First-principles data

compound & symmetry & system & method & nearest-neighbour distance d$_{NN}$ of O (neighbour: Zn), charge 0 [Å] & displacement of O from the lattice site in charge state 0 [Å] & nearest-neighbour distance d$_{NN}$ of O (neighbour: Zn), charge -1 [Å] & displacement of O from the lattice site in charge state -1 [Å] & nearest-neighbour distance d$_{NN}$ of O (neighbour: Zn), charge -2 [Å] & displacement of O from the lattice site in charge state -2 [Å] \\
\hline
cubic ZnTe & F-43m, no. 216 & O incorporated on the Te sublattice & DD-RSH-CAM & 1.95 & 0.46 & 2.04 & 0.06 & 1.89 & 0.96 \\